Calculated properties

| compound | symmetry | case | theory | result |
|---|---|---|---|---|
| NiAs-type PtSn | P63/mmc | - | GGA-PBEsol | lowest q = 0 optical phonon frequency ν$_{opt}$ (minus sign if imaginary) 76.90 cm-1 |
| ordered MgSe$_{0.25}$Te$_{0.75}$ | P3m1, #156 | biaxially strained by +1.5% in the (0001) plane, cell otherwise fixed | GGA-PBE | lowest q = 0 optical phonon frequency ν$_{opt}$ (minus sign if imaginary) 32.87 cm-1; mean clamped-ion dielectric constant 5.354 |
| zinc-blende SiGe | F-43m | -1.5% biaxial strain in the (001) plane | GFN1-xTB (tight binding) | lowest q = 0 optical phonon frequency ν$_{opt}$ (minus sign if imaginary) 340.8 cm-1 |
| ZrNbCN | P4/mmm | - | r²SCAN | lowest q = 0 optical phonon frequency ν$_{opt}$ (minus sign if imaginary) 197.0 cm-1 |
| nantokite (copper(I) chloride) | - | +1.5% uniaxial strain parallel to [110] | PET-OMAD-S+D3(BJ) (machine-learned potential) | lowest q = 0 optical phonon frequency ν$_{opt}$ (minus sign if imaginary) 183.4 cm-1 |
| HfVSi$_2$ | Cmmm, #65 | - | GGA-PBE | lowest q = 0 optical phonon frequency ν$_{opt}$ (minus sign if imaginary) 49.86 cm-1 |
| LuTaS$_4$ | P$\bar{4}$m2, #115 | - | GGA-PBE | lowest q = 0 optical phonon frequency ν$_{opt}$ (minus sign if imaginary) -121.1 cm-1 |
| Ge3Si | P-6m2 | -1% uniaxial strain along [0001] | GGA-PBEsol | lowest q = 0 optical phonon frequency ν$_{opt}$ (minus sign if imaginary) 47.54 cm-1 |
| Pb$_2$ZrSnO$_6$ | Cm, #8 | - | SevenNet-l3i5 (machine-learned potential) | lowest q = 0 optical phonon frequency ν$_{opt}$ (minus sign if imaginary) 32.29 cm-1 |
| tetragonal WSi2 | I4/mmm | -1.5% biaxial strain in the (100) plane | AM05 | lowest q = 0 optical phonon frequency ν$_{opt}$ (minus sign if imaginary) 276.4 cm-1 |
| γ-molybdenum monocarbide | P$\bar{6}$m2, #187 | shear strain of +0.75% between the [1$\bar{1}$00] and [11$\bar{2}$0] directions | GGA-PBE | lowest q = 0 optical phonon frequency ν$_{opt}$ (minus sign if imaginary) 516.9 cm-1 |
| cuprite (cuprous oxide) | - | +3% uniaxial strain parallel to [111] | MACE-MPA-0+D3(BJ) (machine-learned potential) | lowest q = 0 optical phonon frequency ν$_{opt}$ (minus sign if imaginary) 49.18 cm-1 |
| CuPt-ordered GaP$_{0.5}$As$_{0.5}$ | - | - | GFN1-xTB (tight binding) | lowest q = 0 optical phonon frequency ν$_{opt}$ (minus sign if imaginary) 58.97 cm-1 |
| lanthanum yttrium oxide | P3m1, #156 | - | GGA-PBE | lowest q = 0 optical phonon frequency ν$_{opt}$ (minus sign if imaginary) 113.8 cm-1 |
| KBiF₄ | Cmmm, orthorhombic | - | SevenNet-l3i5 (machine-learned potential) | lowest q = 0 optical phonon frequency ν$_{opt}$ (minus sign if imaginary) 44.06 cm-1 |
| YbMg$_2$SbBi | P3m1, #156 | uniaxial strain ∥ [0001]: -2.25%, transverse dimensions constant | GGA-PBE | lowest q = 0 optical phonon frequency ν$_{opt}$ (minus sign if imaginary) 65.35 cm-1 |
| HgZnTe2 | R3m | +1% biaxial strain in the (0001) plane | PET-OMAD-S (machine-learned potential) | lowest q = 0 optical phonon frequency ν$_{opt}$ (minus sign if imaginary) 23.70 cm-1 |
| Ag$_2$CuAl$_9$ | P4/mmm, #123 | - | EAM (force field) | lowest q = 0 optical phonon frequency ν$_{opt}$ (minus sign if imaginary) 69.66 cm-1 |
| ordered Mg$_{0.75}$Zn$_{0.25}$O | R$\bar{3}$m, #166 | +1% uniaxial strain parallel to [11$\bar{2}$0] | MACE-MPA-0 (machine-learned potential) | lowest q = 0 optical phonon frequency ν$_{opt}$ (minus sign if imaginary) 110.5 cm-1 |
| In$_3$Al$_2$P$_2$As$_3$ | R3m, #160 | - | GFN1-xTB (tight binding) | lowest q = 0 optical phonon frequency ν$_{opt}$ (minus sign if imaginary) 17.05 cm-1 |
| ordered Sc$_{0.5}$Al$_{0.5}$N | P4/mmm, #123 | +2% uniaxial strain parallel to [100] | PET-OMat-S (machine-learned potential) | lowest q = 0 optical phonon frequency ν$_{opt}$ (minus sign if imaginary) 83.83 cm-1 |
| Cd$_2$ZnTe$_3$ | Imm2, #44 | (010)-plane biaxial strain: -3% | r²SCAN | lowest q = 0 optical phonon frequency ν$_{opt}$ (minus sign if imaginary) 37.02 cm-1 |
| ruthenium monosilicide | P2$_1$3, #198 | using the CoSi cell parameters | GGA-PBE | lowest q = 0 optical phonon frequency ν$_{opt}$ (minus sign if imaginary) 204.4 cm-1 |
| marcasite-type iron diphosphide | - | - | GGA-PBEsol | lowest q = 0 optical phonon frequency ν$_{opt}$ (minus sign if imaginary) 208.3 cm-1 |